Within LAK on r2SCAN geometries, a Ga atom (bonded to 4 O; 2.43 Å from the defect) at interstitial H (charge -1; as a hydroxyl; nearest metals Ga at 2.4 Å, Zn at 2.5 Å, Zn at 2.6 Å, In at 2.7 Å and In at 2.8 Å) in a-InGaZnO<sub>4</sub> cooled at a rate of 3 × 10¹² K/s (remark: such values missed their lab check; a learned potential made the glass; metals trap two of the electrons, and in HSE06 such forms are almost never as stable as charge +1; includes a lasting rearrangement of the glass) is found to have a nuclear quadrupole coupling constant C_Q of ⁷¹Ga of -14.5 MHz.